1. Cl1 Cu2 Sb1 (P3m1, no. 156): PBE+D3(BJ) formation energy 0.01 eV atom⁻¹
2. Cd2 Ge2 Se1 Te3 (Pmmm, no. 47): DFT (PBEsol) formation energy -0.19 eV atom⁻¹
3. Hg1 Mn1 Te2 (Cm, no. 8): WC (remark: doubtful: it includes the strain energy of another functional's geometry) formation energy -0.03 eV atom⁻¹
4. In2Al5P2As5 (R3m): DFT (PBEsol) (remark: doubtful: it includes the strain energy of another functional's geometry) formation energy -0.37 eV atom⁻¹
5. Al1 Bi2 O6 Sc1 (R3, no. 146): SevenNet-l3i5 (machine-learned potential) formation energy -2.22 eV atom⁻¹
6. Cu7 Zn1 (P2/m, no. 10): MACE-MPA-0 (machine-learned potential) formation energy -0.02 eV atom⁻¹
7. Ag5 Cu1 Sn2 (Pm, no. 6): SevenNet-0 (machine-learned potential) formation energy 0.00 eV atom⁻¹
8. Cl6 Cs2 Pb1 Sn1 (P4/mmm, no. 123): DFT (PBE) formation energy -1.51 eV atom⁻¹
9. Cs1 Nb2 O7 Sb1 (P4/mmm, no. 123): DFT (PBEsol) formation energy -2.20 eV atom⁻¹
10. Zn2Si2S3Te3 (C2/m): PET-OMAD-S (machine-learned potential) (remark: doubtful: it includes the strain energy of another functional's geometry) formation energy -0.25 eV atom⁻¹
11. W3VSe4Te4 (P3m1): rev-vdW-DF2 formation energy -0.33 eV atom⁻¹
12. B4 W1 (Immm, no. 71): r2SCAN meta-GGA formation energy -0.12 eV atom⁻¹
13. Al2 Co1 Ru1 (Fm3̄m, no. 225): MACE-MPA-0 (machine-learned potential) formation energy -0.65 eV atom⁻¹
14. Hf1 S4 V1 (Pc, no. 7): PET-OMat-S (machine-learned potential) formation energy -0.99 eV atom⁻¹
15. Al4 Cu3 Ti7 (P4mm, no. 99): MACE-MPA-0 (machine-learned potential) formation energy -0.27 eV atom⁻¹
16. As1 Li1 Se2 (C2/m, no. 12), started as C2/m: DFT (PBEsol) formation energy -0.55 eV atom⁻¹
17. Ge1 Pt6 Si2 (P6̄, no. 174): DFT-LDA (remark: doubtful: it includes the strain energy of another functional's geometry) formation energy -0.55 eV atom⁻¹
18. ScInO3 (Cm): DFT-LDA (remark: doubtful: it includes the strain energy of another functional's geometry) formation energy -2.83 eV atom⁻¹
19. Au1 B1 I1 N1 (P3m1, no. 156): SevenNet-0 (machine-learned potential) (remark: doubtful: it includes the strain energy of another functional's geometry) formation energy 0.55 eV atom⁻¹
20. Co2 Ge1 In1 (Fm3̄m, no. 225): DFT (PBEsol) formation energy 0.04 eV atom⁻¹
21. Cl1 P1 Pd2 Sb2 (P2₁, no. 4): DFT (PBEsol) formation energy -0.38 eV atom⁻¹
22. Au1 Cu1 Li1 (Imma, no. 74): DFT-LDA formation energy -0.18 eV atom⁻¹
23. Al3 Mg10 Sn1 (Cm, no. 8): PET-MAD-S 1.6 (machine-learned potential) formation energy -0.03 eV atom⁻¹
24. CsMnP (P4/nmm), spins ferromagnetic: DFT (PBEsol) formation energy -0.45 eV atom⁻¹
25. MgIn2O4 (I4/mmm): DFT (PBEsol) formation energy -1.56 eV atom⁻¹
26. K1 Nb2 O6 Sc1 (P4/mmm, no. 123): MACE-MPA-0 (machine-learned potential) formation energy -2.54 eV atom⁻¹
27. As4 Cd1 In4 Te1 (R3m, no. 160): r2SCAN meta-GGA formation energy -0.40 eV atom⁻¹
28. ordered In₀.₅Ga₀.₅S (R3m, no. 160): PBEsol+D3(BJ) formation energy -0.65 eV atom⁻¹
29. beta-Sb₂Te₃ (C2/m, no. 12): r2SCAN meta-GGA (remark: doubtful: it includes the strain energy of another functional's geometry) formation energy -0.06 eV atom⁻¹; vs expt.: Sb2Te3 (rhombohedral, R-3m): formation enthalpy = -56.5 kJ/mol (298 K)
30. ordered Hf₀.₅Zr₀.₅I₄ (P2, no. 3): SevenNet-0+D3(BJ) (machine-learned potential) formation energy -1.27 eV atom⁻¹
31. Bi2 Si1 Zn1 (P3m1, no. 156): DFT (PBE) formation energy 0.27 eV atom⁻¹
32. Bi12 La1 Os4 (Im3̄, no. 204): PET-MAD-S 1.6 (machine-learned potential) formation energy 0.14 eV atom⁻¹